DFT results

InGaZnO4 (amorphous), O atom (bonded to 2 In, 1 Ga and 1 Zn; 3.69 Å from the defect) at an O vacancy holding one H (charge +1; as H on metal; the missing O was bonded to 1 In and 2 Ga; nearest metals Ga at 1.9 Å, Ga at 2.1 Å, In at 2.3 Å, Zn at 2.8 Å and Zn at 3.1 Å) by r2SCAN meta-GGA (remark: not checked against measurements; a learned potential made the glass; includes a lasting rearrangement of the glass; without the cell's charged background, about 0.2 eV higher per unit of positive charge; with the core hole its sign may differ) -> O 1s binding energy shift in the initial-state approximation, relative to the O mean in the pristine film 0.03 eV, O 1s binding energy shift in the initial-state approximation, relative to the same atom without the defect 0.02 eV